DFT results

| Formula | Symmetry | Method | Result |
|---|---|---|---|
| K3Cu2InF9 | C2/m | DFT (r2SCAN) | ΔE<sub>f</sub> -2.5 eV atom⁻¹ |
| SrCaCuGe<sub>3</sub> | Fmmm | DFT (r2SCAN) | worst-axis resistivity scaling figure of merit ρ<sub>0</sub> × λ 115 ×10⁻¹⁶ Ω m² |
| ZrCu4In | F-43m | DFT (r2SCAN) | unscreened free-electron (Drude) plasma energy 3.80 eV; lowest-energy plasmon 13.80 eV; localised surface plasmon Q factor (−ε<sub>1</sub>/ε<sub>2</sub>) for 633 nm light 0.50; solar absorptance at zero transmittance 36 %; T<sub>vis</sub> of a 10 nm film 19 %; avg. Im ε<sub>inter</sub> for λ from 800 to 2500 nm 36 |
| TaNb<sub>5</sub>C<sub>6</sub> | C2/m | DFT (r2SCAN) | spectral reflectance R(λ) at 450 nm 32 %; spectral reflectance R(λ) at 550 nm 44 %; spectral reflectance R(λ) at 633 nm 50 %; spectral reflectance R(λ) at 650 nm 52 % |
| Cs<sub>2</sub>Mg<sub>2</sub>SbAs | P4mm | r2SCAN+rVV10 | shortest Mg–As bond length 2.77 Å; shortest Mg–Sb bond length 2.88 Å; shortest Cs–As bond length 3.73 Å; shortest Cs–Sb bond length 3.75 Å |
| Ca<sub>2</sub>PdGe | Amm2 | DFT (r2SCAN) | ⟨q<sub>Bader</sub>⟩(Ca) 1.36 e; ⟨q<sub>Bader</sub>⟩(Pd) -1.43 e; ⟨q<sub>Bader</sub>⟩(Ge) -1.29 e |
| Y<sub>2</sub>Pd<sub>4</sub>ZnSn<sub>3</sub> | P-4m2 | DFT (r2SCAN) | 4d-projected local density of states at the Fermi level per eV per yttrium atom 0.88; 4d-projected local density of states at the Fermi level per eV per palladium atom 0.27; 3d-projected local density of states at the Fermi level per eV per zinc atom 0.011; 5s-projected local density of states at the Fermi level per eV per tin atom 0.029; 5p-projected local density of states at the Fermi level per eV per tin atom 0.51 |
| Hf<sub>2</sub>TiAlN | P4/mmm | DFT (r2SCAN) | zz component of the Hf electric-field-gradient tensor in its principal axis system -33.4 ×10²¹ V/m²; quadrupole asymmetry parameter for hafnium 0.04; Hf quadrupolar coupling constant C<sub>Q</sub> (absolute value) 2723 MHz; max. NQR freq. (Hf) 583 MHz; zz component of the Ti electric-field-gradient tensor in its principal axis system -10.1 ×10²¹ V/m²; quadrupole asymmetry parameter for titanium 0.00 |
| MgZnS<sub>2</sub> | R3m | hybrid DFT (HSE06) | calculated energy band gap 3.6 eV |
| SbP2O6F2 | P-3 | r2SCAN+rVV10 | ∂E<sub>g</sub>/∂p 1.2 meV/GPa; calculated volume deformation potential of the band gap a<sub>V</sub> -0.03 eV; calculated direct-gap volume deformation potential a<sub>V</sub> -0.05 eV; logarithmic derivative of the magnetic moment with respect to volume 0.08; bulk modulus 25.6 GPa |
| TlHg<sub>3</sub>F<sub>7</sub> | C2/m | DFT (r2SCAN) | ΔE<sub>f</sub> -1.6 eV atom⁻¹ |
| Rb<sub>3</sub>ScSb<sub>2</sub>Se<sub>6</sub> | C2/m | r2SCAN+rVV10 | average volume of rubidium atoms by Bader partitioning 28.0 Å3; average volume of scandium atoms by Bader partitioning 11.2 Å3; average volume of antimony atoms by Bader partitioning 22.4 Å3; average volume of selenium atoms by Bader partitioning 35.3 Å3 |